First-principles data

HSE06 hybrid DFT run on Mg2OSe (Pmmn) finished: formation enthalpy = -2.04 eV atom⁻¹
r2SCAN meta-GGA run on monoclinic CaCu6Ge2 (C2/m, #12) finished: formation enthalpy = -0.11 eV atom⁻¹
r2SCAN meta-GGA run on orthorhombic Zn3Ti2O7 (Cmc2_1, #36) finished: formation enthalpy = -2.42 eV atom⁻¹
r²SCAN+rVV10 run on rhombohedral Pd3Pb2S2 (R-3m, #166) finished: formation enthalpy = -0.48 eV atom⁻¹
r²SCAN+rVV10 run on cubic Ga4Bi3As (P-43m, #215) finished: formation enthalpy = -0.06 eV atom⁻¹
r²SCAN+rVV10 run on cubic Sc2AgHg (Fm-3m, #225) finished: formation enthalpy = -0.41 eV atom⁻¹
r2SCAN meta-GGA run on cubic PdCd2In (F-43m, #216) finished: formation enthalpy = -0.18 eV atom⁻¹
r2SCAN meta-GGA run on NaAg3O2 (Ibam) finished: formation enthalpy = -0.58 eV atom⁻¹
r2SCAN meta-GGA run on tetragonal Ta4Mo (I4/m, #87) finished: formation enthalpy = -0.10 eV atom⁻¹
r²SCAN+rVV10 run on tetragonal Pr5Pd2Bi (I4/mcm, #140) finished: formation enthalpy = -0.69 eV atom⁻¹
r2SCAN meta-GGA run on tetragonal YPd2In4 (P4/mmm, #123) finished: formation enthalpy = -0.59 eV atom⁻¹
r2SCAN meta-GGA run on Li4Sn3V5O16 (P1) finished: formation enthalpy = -2.28 eV atom⁻¹
B3LYP run on CuMg2GaS4 (Pmn21) finished: formation enthalpy = -1.25 eV atom⁻¹
r2SCAN meta-GGA run on orthorhombic NaBaFe4As4 (Cmmm, #65) finished: formation enthalpy = -0.50 eV atom⁻¹
r²SCANh run on trigonal Ti2SnO6 (P-31m, #162) finished: formation enthalpy = -2.82 eV atom⁻¹
r2SCAN meta-GGA run on tetragonal Ca2PtN2 (I4/mmm, #139) finished: formation enthalpy = -0.87 eV atom⁻¹
r²SCAN+rVV10 run on monoclinic AuGaTeSe (Cc, #9) finished: formation enthalpy = -0.31 eV atom⁻¹
r²SCAN+U+rVV10 run on monoclinic Ca2TiWO6 (P2_1/c, #14) finished: formation enthalpy = -3.05 eV atom⁻¹
r²SCAN+rVV10 run on monoclinic CaLaGa3S7 (P2_1, #4) finished: formation enthalpy = -1.47 eV atom⁻¹
r²SCAN+rVV10 run on rhombohedral lithium nitrate (LiNO3) (R-3c, #167) finished: formation enthalpy = -1.09 eV atom⁻¹ [measured: formation enthalpy -482.3 kJ/mol (trigonal, 298 K)]
rev-vdW-DF2 run on monoclinic Sr2O(CN2) (C2/c, #15) finished: formation enthalpy = -1.55 eV atom⁻¹
optB86b-vdW run on orthorhombic SrMg2Pd (Cmcm, #63) finished: formation enthalpy = -0.47 eV atom⁻¹
r²SCAN+rVV10 run on Sn4SiS6 (Cc) finished: formation enthalpy = -0.51 eV atom⁻¹
r²SCAN+U run on monoclinic Ca3FeMoO7 (Cm, #8) finished: formation enthalpy = -2.61 eV atom⁻¹